Calculations on Hf3Ti4N7 (space group Immm, orthorhombic) with DFT (PBE) yield a formation enthalpy of -1.73 eV/atom.
With DFT (PBEsol), we obtain for InGaO3 (space group R3c, rhombohedral) a formation enthalpy of -1.76 eV/atom.
Calculations on Li2Cu (space group R3m, rhombohedral) with PET-OMAD-S (machine-learned potential) yield a formation enthalpy of 0.05 eV/atom.
With DFT-LDA, we obtain for Li2AgPd (space group Fm-3m, cubic) a formation enthalpy of -0.33 eV/atom.